{"formula": "tin sesquiselenide (Sn₂Se₃)", "sg": "R3̄m", "case": "2D form, thickness of 2 layers", "xc": "mTASK", "work function Φ [eV]": 4.81}
{"formula": "GeLaRh", "sg": "P6₃/mmc", "case": "(112̄0) surface plane, 6.4-Å-thick slab", "xc": "DFT (PBEsol)", "work function Φ [eV]": 3.58}
{"formula": "LaIrAl3", "case": "(100) film, about 9 Å thick, with In for the outermost Al", "xc": "rMS-RPBEl", "work function Φ [eV]": 3.76}
{"formula": "Nb2Cu", "sg": "I4/mcm", "case": "(101) surface, 13.3 Å film", "xc": "HSE06 hybrid DFT", "work function Φ [eV]": 3.98}